Calculated properties

## calcium nitride bromide (space group R-3m)
r2SCAN+rVV10 results
density: 3.60 g/cm³
energy above competing phases: -136 meV/atom
cohesive energy: 4.36 eV/atom

## Mn9O10 (space group P2), transition: Curie
PBE force theorem results
magnon bandwidth by the force theorem: 156 meV